DD-r²SCANH with spin-orbit coupling gives sodium copper sulfide (NaCuS2) [No. 58] a computed band gap of 1.46 eV.

DFT-HSE06 gives BaSrAuN [Cmcm] a computed band gap of 0.13 eV.

DFT-HSE06 predicts that calcium triphosphide [No. 12] has a computed band gap of 0.70 eV.

DD-r²SCANH with spin-orbit coupling predicts that ordered PbBr0.5Cl1.5 [No. 12] has a computed band gap of 4.35 eV.

DFT-HSE06 gives Rb24La7NbSb16O48 [Cm] a computed band gap of 1.41 eV.

DD-r²SCANH gives CaS3O10 [No. 14] a computed band gap of 10.16 eV.

DFT-HSE06 gives Ca2PaP3 [C2/m] a computed band gap of 1.47 eV.

r²SCAN+rVV10 gives HfSnO4 [Cmmm] a computed band gap of 3.08 eV.